Calculated properties

Within r2SCAN+rVV10, GdSbTe<sub>3</sub> in R3m is found to have a shear modulus μ of 20 GPa and a Young's modulus E of 49 GPa.
Within r2SCAN+rVV10, Ba2VN3 in Cmce is found to have a shear modulus μ of 34 GPa and a Young's modulus E of 89 GPa.
Within r2SCAN+rVV10, C<sub>3</sub>Nb<sub>2</sub>Ti in C2/m is found to have a shear modulus μ of 215 GPa and a Young's modulus E of 521 GPa.
Within DFT-r2SCAN, A15 trimolybdenum silicide in Pm-3n is found to have a shear modulus μ of 140 GPa and a Young's modulus E of 357 GPa. As measured, Mo3Si (Pm-3n) has a Young's modulus of 295 GPa (A15).
CuMg<sub>3</sub>O<sub>4</sub> in I4/mmm was studied in DFT-r2SCAN, where its shear modulus μ equals 108 GPa and its Young's modulus E equals 269 GPa.
FeLiMgO<sub>3</sub> in Imm2 was studied in r2SCAN+U, where its shear modulus μ equals 110 GPa and its Young's modulus E equals 266 GPa.
SrSc2O2 in I4/mmm was studied in r2SCAN+rVV10, where its shear modulus μ equals 26 GPa and its Young's modulus E equals 65 GPa.
Within DFT-PBEsol, HfIn4C4 in P-3m1 is found to have a shear modulus μ of 65 GPa and a Young's modulus E of 167 GPa.
In<sub>2</sub>MoO<sub>6</sub> in P4<sub>2</sub>/mnm was studied in r2SCAN+U, where its shear modulus μ equals 75 GPa and its Young's modulus E equals 199 GPa.
Within DFT-r2SCAN, BaSr2AlO4F in I4/mcm is found to have a shear modulus μ of 61 GPa and a Young's modulus E of 153 GPa.
Within r2SCAN+rVV10, BeCu<sub>2</sub>SiTe<sub>4</sub> in I-42m is found to have a shear modulus μ of 32 GPa and a Young's modulus E of 81 GPa.
Within r2SCAN+rVV10, hexagonal potassium bismuthide in P6<sub>3</sub>/mmc is found to have a shear modulus μ of 7 GPa and a Young's modulus E of 18 GPa.
Within DFT-r2SCAN, Ca3Ga2P4 in C2/c is found to have a shear modulus μ of 37 GPa and a Young's modulus E of 92 GPa.
Al<sub>3</sub>FeGe<sub>2</sub>Sc<sub>3</sub> in P-62m was studied in DFT-r2SCAN, where its shear modulus μ equals 84 GPa and its Young's modulus E equals 198 GPa.
AlCHf<sub>2</sub> MAX phase in P6<sub>3</sub>/mmc was studied in DFT-PBEsol, where its shear modulus μ equals 110 GPa and its Young's modulus E equals 263 GPa.
Ba2ZnTeO6 in C2/m was studied in DFT-r2SCAN, where its shear modulus μ equals 52 GPa and its Young's modulus E equals 136 GPa.
Within DFT-r2SCAN, LuMn<sub>2</sub> in Cmcm is found to have a shear modulus μ of 52 GPa and a Young's modulus E of 122 GPa.
CuMoO<sub>5</sub>Zn in C2/m was studied in r2SCAN+U, where its shear modulus μ equals 24 GPa and its Young's modulus E equals 62 GPa.
Within DFT-r2SCAN, CsHg<sub>4</sub>Na<sub>6</sub> in P-6m2 is found to have a shear modulus μ of 5 GPa and a Young's modulus E of 14 GPa.
Within DFT-r2SCAN, Al<sub>2</sub>Li<sub>6</sub>Mg in R-3m is found to have a shear modulus μ of 26 GPa and a Young's modulus E of 60 GPa.
Within DFT-r2SCAN, HfSe in P-6m2 is found to have a shear modulus μ of 83 GPa and a Young's modulus E of 206 GPa.
Within DFT-r2SCAN, Zn<sub>2</sub>TiO<sub>4</sub> (zinc orthotitanate) in Imma is found to have a shear modulus μ of 65 GPa and a Young's modulus E of 174 GPa.
Within DFT-r2SCAN, CN<sub>3</sub>Sc<sub>8</sub> in R-3m is found to have a shear modulus μ of 61 GPa and a Young's modulus E of 153 GPa.
Within DFT-r2SCAN, RbInMo<sub>2</sub>O<sub>8</sub> (rubidium indium molybdate) in P-3m1 is found to have a shear modulus μ of 18 GPa and a Young's modulus E of 45 GPa.
Within r2SCAN+U, Li<sub>5</sub>Ni<sub>2</sub>O<sub>12</sub>P<sub>3</sub> in P-1 is found to have a shear modulus μ of 49 GPa and a Young's modulus E of 125 GPa.
LaSe<sub>2</sub>Tl in R-3m was studied in DFT-r2SCAN, where its shear modulus μ equals 20 GPa and its Young's modulus E equals 52 GPa.
CuHfNaSe<sub>3</sub> in Pnma was studied in DFT-r2SCAN, where its shear modulus μ equals 19 GPa and its Young's modulus E equals 48 GPa.
Within r2SCAN+rVV10, AgGaTe<sub>3</sub>Zn in C222<sub>1</sub> is found to have a shear modulus μ of 20 GPa and a Young's modulus E of 53 GPa.
Within DFT-r2SCAN, Tb5Ru2O12 in C2/m is found to have a shear modulus μ of 75 GPa and a Young's modulus E of 196 GPa.
Within DFT-r2SCAN, CrF3 in R-3c is found to have a shear modulus μ of 47 GPa and a Young's modulus E of 102 GPa.
Within r2SCAN+rVV10, Cd<sub>4</sub>Se<sub>3</sub>Te in R3m is found to have a shear modulus μ of 14 GPa and a Young's modulus E of 39 GPa.
gadolinium scandium gallium garnet (Ga<sub>3</sub>Gd<sub>3</sub>O<sub>12</sub>Sc<sub>2</sub>) was studied in DFT-r2SCAN, where its shear modulus μ equals 80 GPa and its Young's modulus E equals 207 GPa. In experiments on it, the Young's modulus is 210 GPa (garnet, single crystal, 300 K).